gaseous Ti(OtBu), name: (tert-butoxo)titanium by PBE0-D3(BJ)//ωB97X-D3(BJ) (remark: a ground state's spin is unsure) -> electronic energy of the quartet relative to the doublet -0.17 eV
gaseous NiH(dmap)⁺, doublet, cation of: (1-dimethylamino-2-propoxo)hydridonickel by PBE0-D3(BJ)//ωB97X-D3(BJ) -> electronic energy of the quartet relative to the doublet 0.38 eV
gaseous Ru(OMe)3, name: trimethoxoruthenium by B2GP-PLYP-D3(BJ)//ωB97X-D3(BJ) -> electronic energy of the quartet relative to the doublet 0.48 eV
gaseous IrOF4, name: tetrafluorooxoiridium by r²SCAN-D4//ωB97X-D3(BJ) -> electronic energy of the quartet relative to the doublet 0.02 eV
gaseous Ni(NMe2)2⁺, doublet, cation of: bis(dimethylamido)nickel by B2GP-PLYP-D3(BJ)//ωB97X-D3(BJ) (remark: a ground state's spin is unsure) -> electronic energy of the quartet relative to the doublet 0.12 eV
gaseous RuOF, name: fluorooxoruthenium by r²SCAN-D4//ωB97X-D3(BJ) (remark: a ground state's spin is unsure) -> electronic energy of the quartet relative to the doublet -0.03 eV
gaseous MoMe(CO)2, name: dicarbonyl(methyl)molybdenum by B2GP-PLYP-D3(BJ)//ωB97X-D3(BJ) -> electronic energy of the quartet relative to the doublet 0.67 eV
gaseous RhOCl⁺, doublet, cation of: chlorooxorhodium by B2GP-PLYP-D3(BJ)//ωB97X-D3(BJ) (remark: a ground state's spin is unsure; spin-contaminated) -> electronic energy of the quartet relative to the doublet 0.05 eV
gaseous VI3⁺, doublet, cation of: vanadium triiodide by PBE0-D3(BJ)//ωB97X-D3(BJ) -> electronic energy of the quartet relative to the doublet 0.70 eV
gaseous RuF3Cl⁺, doublet, cation of: chlorotrifluororuthenium by B2GP-PLYP-D3(BJ)//ωB97X-D3(BJ) (remark: a ground state's spin is unsure) -> electronic energy of the quartet relative to the doublet 0.17 eV
gaseous Hf(NH3)⁺, doublet, cation of: amminehafnium by r²SCAN-D4//ωB97X-D3(BJ) -> electronic energy of the quartet relative to the doublet 0.19 eV
gaseous CrOBr2⁺, doublet, cation of: dibromooxochromium by PBE0-D3(BJ)//ωB97X-D3(BJ) -> electronic energy of the quartet relative to the doublet 0.30 eV
gaseous Zr(NEtMe), name: (ethylmethylamido)zirconium by r²SCAN-D4//ωB97X-D3(BJ) (remark: a ground state's spin is unsure) -> electronic energy of the quartet relative to the doublet -0.09 eV
gaseous Ta(OMe)2, name: dimethoxotantalum by PBE0-D3(BJ)//ωB97X-D3(BJ) (remark: a ground state's spin is unsure) -> electronic energy of the quartet relative to the doublet -0.07 eV
gaseous MoCp(allyl)⁻, doublet, anion of: (allyl)(cyclopentadienyl)molybdenum by ωB97M-V//ωB97X-D3(BJ) (remark: a ground state's spin is unsure) -> electronic energy of the quartet relative to the doublet 0.13 eV